- BeAg2GeTe3Se (P1), biaxially strained by -1.5% in the (001) plane: PBEsol (remark: without LO-TO splitting) highest-frequency Γ mode without LO–TO splitting 478 1/cm
- TiPdSi (F-43m): r2SCAN (remark: without LO-TO splitting) highest-frequency Γ mode without LO–TO splitting 288 1/cm